DFT results

DFT-r2SCAN gives MgMnCoNi (F-43m) a D_calc of 6.48 g cm⁻³, a cohesive energy per atom of 3.62 eV per atom and a DOS at EF of 0.71 per eV per atom.
DFT-PBE predicts that Cs2CrBr2Cl2 (Cmce) has a cell volume per atom of 36 A^3/atom.
DFT-r2SCAN gives TiCuAl (Cmcm) (NM calculation) a shear modulus of elasticity of 87 GPa and a Young's modulus (Y) of 216 GPa.
DFT-r2SCAN gives Ti4Ta2Ni7 (R-3m) a cell volume per atom of 13 A^3/atom.
r²SCAN+rVV10 gives strontium fluoroberyllate (Fddd) a net magnetic moment μ of 0.0 Bohr magnetons per atom.
HSEsol predicts that Ba2SrTeO6 (R-3) has a net magnetic moment μ of 0.0 Bohr magnetons per atom.
r²SCAN+rVV10 predicts that NaHg2AsBr2 (I-42d) has a cell volume per atom of 31 A^3/atom.
DFT-PBEsol predicts that Ni4PdPt (C2/m) has a net magnetic moment μ of 0.6 Bohr magnetons per atom.
DFT-r2SCAN predicts that SrRhSn2 (Cmcm) has a cell volume per atom of 26 A^3/atom.
DFT-r2SCAN gives CaIrCd2 (Cmcm) a formation enthalpy of -0.3 eV per atom.
DFT-r2SCAN predicts that Th2H2Se (P-3m1) has a calculated band gap of 0.0 eV.
DFT-PBE predicts that Ir3Si (I4/mcm) (compare: mixture) has a PBE band gap of 0.00 eV.
DFT-r2SCAN gives CoNiP (Pnma) a D_calc of 7.79 g cm⁻³, an energy relative to competing phases of 70 meV per atom, a cohesive energy per atom of 4.69 eV per atom and a DOS at EF of 0.31 per eV per atom.
DFT-r2SCAN gives SrAgO2 (Cmcm) (remark: the crystal is unstable) a ΔE for O2 release of 0.19 eV per molecule.
DFT-r2SCAN gives ZnHfF6 (R-3) a D_calc of 5.12 g cm⁻³, an energy relative to competing phases of 10 meV per atom and a cohesive energy per atom of 5.15 eV per atom.
DFT-PBE predicts that GdMg3 (Fm-3m) has a calculated band gap of 0.0 eV.
r²SCAN+U predicts that Cs3CoFeO5 (Pm) has a cell volume per atom of 22 A^3/atom.
DFT-r2SCAN predicts that ScCoH3 (Cmcm) has a formation enthalpy of -0.5 eV per atom.
r²SCAN+U gives Mn5H2F8 (Pbcn) a formation enthalpy of -2.3 eV per atom.
DFT-r2SCAN predicts that LiCuSnF6 (R3) has a cell volume per atom of 13 A^3/atom.
DFT-r2SCAN gives Mn2FeNbO6 (R3) a calculated minimum direct band gap of 1.11 eV.
DFT-PBE gives BaCu2Te2 (I4/mmm) a formation enthalpy of -0.7 eV per atom.
DFT-PBE gives Cs3LiBS4 (P-1) a formation enthalpy of -1.0 eV per atom.
GW (G0W0 from HSE06) gives SrPdZrSe3 (Cmcm) (start: HSE06) a calculated band gap of 0.3 eV.